Computed values

formula & system & method & remark & net GPC (W, 400 °C) [atoms/nm²] \\
\hline
tungsten thermal ALD on the W(110) surface by alternating W(C₆H₆)₂ and O₂ pulses & doses: 10 Pa for 2 s then 100 Pa for 10 s, with 5 s purges & a mean-field microkinetic model on rev-vdW-DF2 (worse than guessing on published processes) & this model missed its lab check; the growth of metal is probably false, as such processes give oxides; the model has no sink for the precursor's carbon, so any that stays limits growth; saturation is unsure, as dense layers rebuild the surface; self-limited growth & 2.8 \\